formula, theory, remark, electron barrier [eV], hole barrier [eV]
europium disilicide in contact with indium arsenide (001), r2SCAN with HSE06 band edges, this method failed a lab check: a barrier's change between two contacts on one III–V crystal; this method failed a lab check: a barrier's change between two nitrides or other such compounds on Si or Ge, -0.442, 0.691